First-principles data

[r2SCAN] Cu4TaO4 [R-3m]: density ρ = 8.10 g/cm3, energy above the lowest-energy combination of other phases = 314 meV per atom, cohesive energy of the solid = 5.02 eV per atom, DOS at the Fermi level = 0.33 per eV per atom
[r2SCAN] tetragonal Fe2CuGe [P4/mmm] (remark: the magnetic order is undecided): maximum local moment m_max = 2.82 μB, volume magnetization μ_0M = 1.23 T, absolute value of the spin polarization at E_F = 1 %, energy gain of the FM state over the most stable alternative spin configuration = 0.0 meV per magnetic atom
[r2SCAN] LiSrCuO2 [I4/mmm]: net magnetic moment μ = 0.0 Bohr magnetons per atom
[r²SCAN+U] rhombohedral Ni3WO6 [R3]: density ρ = 7.33 g/cm3, energy above the lowest-energy combination of other phases = 56 meV per atom
[r2SCAN] monoclinic Ca5CAs2 [P2_1/c]: calculated minimum vertical gap between the valence and conduction bands = 0.25 eV
[r2SCAN] monoclinic Na4SrLa3Ta2V6O24 [C2]: density ρ = 5.95 g/cm3, energy above the lowest-energy combination of other phases = 25 meV per atom, cohesive energy of the solid = 6.21 eV per atom, DOS at the Fermi level = 0.19 per eV per atom
[r2SCAN] cubic Laves phase ZrNi2, (311) surface plane, spin polarization neglected: surface energy γ = 2.1 J m-2
[r²SCAN+rVV10] Zr2SnO6 [P321]: calculated band gap E_g = 4.2 eV
[r2SCAN] cubic BeGa2O4 [Fd-3m]: B_0 = 210 GPa
[r2SCAN] TcAu2Tl5 [P4/nmm]: net magnetic moment μ = 0.0 Bohr magnetons per atom
[r2SCAN] monoclinic Mg3MnScN4 [P2_1/m]: density ρ = 3.47 g/cm3, energy above the lowest-energy combination of other phases = 142 meV per atom, cohesive energy of the solid = 4.52 eV per atom, DOS at the Fermi level = 0.08 per eV per atom
[r²SCAN+rVV10] PtTi2Te4 [C2/m]: volume per atom = 26 Å³/atom
[r2SCAN] tetragonal ZrTa2Zn [P4/nmm], spin polarization neglected: formation energy per atom = -0.1 eV per atom
[r2SCAN] Ta3C2 [P4/nmm]: density ρ = 14.89 g/cm3, cohesive energy of the solid = 8.39 eV per atom, DOS at the Fermi level = 0.29 per eV per atom
[r2SCAN] Pd7In5 [C2/m]: calculated band gap E_g = 0.0 eV
[r2SCAN] tetragonal Ga2IrO6 [P4_2/mnm]: B_0 = 229 GPa